Calculated properties

optB88-vdW//r2SCAN+rVV10 run on amorphous HfO2 with 6.7 OH per nm², MoCl5 adsorbed on a full inhibitor layer of bis(dimethylamino)dimethylsilane (bound by SiMe2(NMe2)2 + H* → SiC4H12N* + C2H7N; 1.7 per nm²), less one molecule per cell,, 1.19 nm² cell (remark: not checked against measurements; its electronic state is in doubt; one patch of a glass that a learned potential made) finished: adsorption energy for molecular (undissociated) adsorption, negative if favorable = -1.05 eV
r2SCAN+rVV10 run on clean (100) surface of TiN, tricarbonyl(trimethylenemethane)ruthenium adsorbed on a full inhibitor layer of butanoic acid (bound by nPrCOOH → C4H7O2* + ½ H2; 5.6 per nm²), less one molecule per cell,, lateral cell area: 1.78 nm² (remark: its electronic state is in doubt) finished: closest O···H contact, O of the molecule to H of an inhibitor = 2.65 Å, height of the precursor's Ru relative to the undisturbed layer's topmost non-H atom = 2.6 Å, net Bader charge of the adsorbed molecule = -0.01 e
transition-state theory on optB88-vdW//r2SCAN+rVV10 run on bare Ru(0001) surface, reaction Hf(MeCp)2Me2 → C14H19Hf* + H* (by C-H scission; Hf(MeCp)2Me2 = dimethylbis(methylcyclopentadienyl)hafnium) at a full inhibitor layer of aniline (bound by aniline → C6H6N* + ½ H2; 1.9 per nm²), cell footprint 1.57 nm², gas pressure set to 10 Pa (remark: not checked against measurements; assumes that the H is carried off; with estimated vibrations) finished: lg(r_net / s⁻¹) per site, competing pathways excluded, T = 150 °C = 4.1, lg(r_net / s⁻¹) per site, competing pathways excluded, T = 250 °C = 3.8, lg(r_net / s⁻¹) per site, competing pathways excluded, T = 350 °C = 2.9
r2SCAN+rVV10 run on W(110) with a (2×1) overlayer of 0.5 ML O in threefold hollow sites, MoCl5 adsorbed on a full inhibitor layer of butanethiol (bound by BuSH → C4H9S* + ½ H2; 5.3 per nm²), less one molecule per cell,, lateral cell area: 1.70 nm² (remark: not checked against measurements; the adsorbed precursor is ionized, so this holds only at about one per cell; the reference layer relaxed to a lower form) finished: adsorption energy for molecular (undissociated) adsorption, negative if favorable = -1.87 eV
r2SCAN+rVV10 run on bare Cu(111), bis(ethylcyclopentadienyl)ruthenium adsorbed on a full inhibitor layer of thiophene (bound by thiophene → C4H3S* + ½ H2; 4.7 per nm²), less one molecule per cell,, 1.48 nm² cell finished: closest Ru···H contact, Ru of the molecule to H of an inhibitor = 2.95 Å, height of the precursor's Ru relative to the undisturbed layer's topmost non-H atom = 2.4 Å, net Bader charge of the adsorbed molecule = 0.00 e
HSE06-D3(BJ)//r2SCAN+rVV10 run on amorphous SiO2 with 4.1×10¹⁴ OH/cm², H2O adsorbed on a full inhibitor layer of butanoic acid (bound by nPrCOOH + OH* → C4H7O2* + H2O; 3.4 per nm²), lateral cell area: 1.45 nm² (remark: r2SCAN+rVV10 missed its lab check on layers' densities and losses; one patch of a glass that a learned potential made; the slab has a lower form) finished: adsorption energy for molecular (undissociated) adsorption, negative if favorable = -0.45 eV